Simulation summary

## CdHgSe$_{2}$ (Cm)
GGA-PBEsol results
energy of formation: -0.4 eV/atom

## Si$_{5}$C (Imm2)
r2SCAN-L results
density of states within about 0.4 eV of the Fermi level: 0.047 states/eV per atom

## Sn3Si5 (P-43m)
vdW-DF-cx results
elastic constant C44: 49.21 GPa
Poisson's ratio (Hill average): 0.253
Vickers hardness (empirical estimate): 6.002 GPa
longitudinal speed of sound in a polycrystal: 5.441 km/s
transverse speed of sound in a polycrystal: 3.127 km/s
elastic Debye temperature: 352.0 K

## Nb4Pt (I4/m)
PET-OMat-S (machine-learned potential) results
bulk modulus: 186 GPa

## CaMg$_{5}$As$_{4}$ (P$\bar{3}$m1)
HSEsol results
calculated band gap: 1.6 eV

## Sc$_{4}$Cu$_{4}$O$_{4}$SSe$_{3}$ (P4mm)
GGA-PBEsol results
elastic constant C33: 140.5 GPa
elastic constant C44: 18.00 GPa
Poisson's ratio (Hill average): 0.342
longitudinal speed of sound in a polycrystal: 5.177 km/s
transverse speed of sound in a polycrystal: 2.537 km/s
elastic Debye temperature: 351.4 K

## MgAgCu2 (P4/mmm)
TM results
density of states within about 0.2 eV of the Fermi level: 0.307 states/eV per atom
mean Fermi velocity: 10.46 10⁵ m/s

## TiNbAu (P4/nmm), uniaxial strain ε = +0.8% along [100]
GGA-PBEsol results
density of states within about 0.2 eV of the Fermi level: 0.907 states/eV per atom
energy relative to the unstrained cell: 0.370 meV/atom
uniaxial stress, positive in tension: 1.002 GPa

## CsHgInCl6 (P312)
r²SCAN results
mean electron mass: 0.77 m_e

## HfTi2Fe3Al6 (Imm2), on the lattice of HfTi2Ru3Al6
PET-OMat-S (machine-learned potential) results
lowest optical phonon at the zone centre (negative if imaginary): 75.93 cm⁻¹

## SrCuCl$_{4}$ (I4/mcm)
r²SCAN results
remark: not the ground state
volume: 25 Å³/atom

## BaCu$_{2}$Te$_{2}$ (P$\bar{3}$m1)
SevenNet-l3i5 (machine-learned potential) results
energy of formation: -0.7 eV/atom

## In$_{2}$Ga$_{4}$NP$_{4}$As (P1)
r²SCAN results
mean distance from Ga to its nearest neighbour: 2.151 Å

## Li$_{2}$ScAlO$_{4}$ (I$\bar{4}$2m)
LDA results
calculated band gap: 5.0 eV

## Cd2SeTe (Pmmn)
PET-OMAD-S (machine-learned potential) results
energy of formation: -0.4 eV/atom

## TaRhNi$_{4}$ (F$\bar{4}$3m), -1.5% biaxial strain parallel to (001)
HSE results
calculated band gap: 0.0 eV